DFT results

| Crystal | Symmetry | Functional | Shortest H–O distance [Å] | Shortest H–C distance [Å] | Shortest C–O distance [Å] | Shortest N–C distance [Å] | Distance between nearest carbon atoms [Å] | Shortest Cu–O distance [Å] |
|---|---|---|---|---|---|---|---|---|
| C18H20CuN4O6 | P-1, No. 2 | r2SCAN+rVV10 | 1.01 | 1.08 | 1.26 | 1.28 | 1.38 | 1.98 |